Cr2OTeBr2 (space group Pmmn), at 1 GPa by DFT (PBEsol) -> theoretical band-gap energy 0.00 eV
In2PbC (space group P63/mmc), on the lattice of In2SnC by HSE06 hybrid DFT -> theoretical band-gap energy 0.00 eV
PbSnS$_{2}$ (space group Amm2, No. 38), +2% biaxial strain in the (001) plane by r²SCAN+rVV10 (remark: doubtful: the k-points may have missed a band edge, or a crossing of bands) -> theoretical band-gap energy 1.14 eV [lab value: unstrained PbSnS2 (Pnma): optical gap 1.05 eV]
FeIr$_{3}$ (space group Pm$\bar{3}$m, No. 221), on the lattice of UIr3 by HSE06 hybrid DFT -> theoretical band-gap energy 0.00 eV
RbTlHg2Sb2 (space group P-3m1), on the lattice of CsTlHg2Sb2 by r2SCAN meta-GGA -> theoretical band-gap energy 0.00 eV
ScBiO$_{3}$ (space group Cc, No. 9), +1.5% uniaxial strain along [001], other dimensions held by HSE06 hybrid DFT -> theoretical band-gap energy 3.85 eV
CeIrAl$_{4}$Ga$_{2}$ (space group P4/mmm, No. 123) by rev-vdW-DF2 -> theoretical band-gap energy 0.00 eV
C2CuN2Se2 (space group C2/m) by HSE06+D3(BJ) (remark: doubtful) -> theoretical band-gap energy 0.28 eV